Calculated properties

Ti2TaMn3 (space group P4/mmm, tetragonal), (110) surface, d_slab = 8.4 Å
functional: r2SCAN
remark: doubtful
net magnetization: 0.66 μB per atom

Cs4CdFeF8 (space group Cmmm, orthorhombic)
functional: MS1
net magnetization: 0.29 μB per atom

Co3PdNi3 (space group I4mm, tetragonal), (100) surface, d_slab = 3.8 Å
functional: PBEsol
net magnetization: 1.19 μB per atom

Mn4NiAuN2 (space group P-6m2, hexagonal), (11-20) surface, d_slab = 4.2 Å
functional: HSEsol
net magnetization: 2.04 μB per atom

Mn2Co4Ga2C (space group I4/mmm, tetragonal), (101) surface, d_slab = 16.8 Å
functional: r2SCAN
net magnetization: 1.22 μB per atom

LiCrBr4 (space group P2/m, monoclinic), 2D slab, thickness 1 layer
functional: LDA+U
net magnetization: 0.50 μB per atom

Rh2CoRu5Ni4 (space group Cm, monoclinic)
functional: PBEsol
remark: doubtful: it relaxed to a cell whose proportions differ from the given one's by over 8%
net magnetization: 0.19 μB per atom

TiVO4 (space group C2221)
functional: WC
net magnetization: 0.16 μB per atom

Co4PdNi (space group P-6m2), (11-20) surface, 5.1 Å film
functional: HSE06
net magnetization: 1.58 μB per atom

MnIr5 (space group Cmmm, orthorhombic)
functional: PBEsol
net magnetization: 0.30 μB per atom

WCr3Al2C2 (space group P3m1, trigonal), (11-20) surface, d_slab = 4.3 Å
functional: r2SCAN
net magnetization: 0.71 μB per atom

U2PtC2 (space group I4/mmm, tetragonal)
functional: MVS
net magnetization: 0.74 μB per atom

Cr2Ir3Rh9Pd2 (space group Fmm2, orthorhombic)
functional: r2SCAN
remark: doubtful
net magnetization: 0.02 μB per atom

B2 SmRh, (110) surface, d_slab = 4.8 Å
functional: PBEsol+SOC
net magnetization: 2.75 μB per atom

CrCo5Ga4 (space group P4/mmm, tetragonal), (110) surface, d_slab = 4.0 Å
functional: PBEsol
net magnetization: 0.32 μB per atom

Fe2Co3 (space group R-3m, rhombohedral), (0001) surface, d_slab = 10.1 Å
functional: optPBE-vdW
remark: not the ground state
net magnetization: 1.88 μB per atom

Rb2NaMnH6 (space group P-3m1, trigonal)
functional: TASK
net magnetization: 0.40 μB per atom

Fe6Cr2MoMn3 (space group Immm)
functional: PBEsol
net magnetization: 1.21 μB per atom

CoPdSi (space group P4/nmm, tetragonal), (100) surface, d_slab = 3.5 Å
functional: HSE06
net magnetization: 0.60 μB per atom

Pd3NiCu2 (space group P4/mmm, tetragonal), (110) surface, d_slab = 6.2 Å
functional: HSE06
net magnetization: 0.29 μB per atom

RbTmO2 (space group R-3m), (11-20) surface, 3.4 Å film
functional: HSE06
net magnetization: 0.50 μB per atom

L21 TiCo2Al
functional: r2SCAN
net magnetization: 0.25 μB per atom
lab value: saturation moment per atom 0.177 μB (L2_1)

Cs2LiFeCl6, (110) surface slab, roughly 14 Å in thickness, outermost Cl sites occupied by I
functional: LDA
net magnetization: 0.47 μB per atom

EuCo2P2 (space group I4/mmm), (100) surface, 7.6 Å film
functional: PBEsol
net magnetization: 1.35 μB per atom

Nb2FeB2 (space group P4/mbm, tetragonal)
functional: HSE12s
net magnetization: 0.51 μB per atom

Fe2Au4Pd3 (space group C2/m, monoclinic)
functional: HSE06
net magnetization: 0.83 μB per atom

Zr2CrZn (space group P4/mmm, tetragonal), (110) surface, d_slab = 9.2 Å
functional: r2SCAN
net magnetization: 0.45 μB per atom

W4Mn3Cr5Ge2Si2 (space group Fmm2, orthorhombic)
functional: r2SCAN
net magnetization: 0.71 μB per atom

Co2Pt, (110) surface slab, approx. thickness: 7 Å, orientation: {100} (parent cubic basis)
functional: LDA (VWN)
net magnetization: 1.29 μB per atom

AcCuF6 (space group R-3m, rhombohedral), (11-20) surface, d_slab = 7.1 Å
functional: HSE06
net magnetization: 0.25 μB per atom

Pt3Pd2, (110) surface slab, approx. thickness: 8 Å, orientation: {100} (parent cubic basis), substitution: Ni for outermost Pd
functional: PBEsol
net magnetization: 0.33 μB per atom

CrRh3 (space group P63/mmc, hexagonal), (0001) surface, d_slab = 6.3 Å
functional: r2SCAN
remark: doubtful
net magnetization: 0.16 μB per atom